DFT results

lanthanum gallium chloride La3Ga4Cl (No. 140) by PBE -> magnetization M 0.00 μB per atom